DFT results

Task: estimate the r²SCAN+U result for schneiderhöhnite (Fe₄As₅O₁₃).
Answer: ΔG_OH* 0.78 eV

Q: What does r²SCAN+U give for delafossite cuprous ferrite (No. 166)?
A: The ΔG_OH* is 0.94 eV, the OER overpotential is 0.89 V and the ΔG(OH* → O*) is 2.12 eV.